Computed values

Compound & Case & Theory & Remark & Core-level Ru 3d5/2 binding-energy shift (relative to Ru bonded to 4 O in gaseous RuO4, after adding the adsorbate-free surface's work function) [eV] \\
\hline
uncovered (0001) face of ruthenium & Ru atom (in O2Ru; bonded to 2 O, and to 2 Ru of the surface) of reacted RuO4 (split into O2Ru (on Ru) and 2 × O (on Ru)), coverage 0.99 per nm² & RPBE ΔSCF on r2SCAN+rVV10 geometries & not checked against measurements; other products may be lower; less sure for a transition metal in a compound & -9.05 \\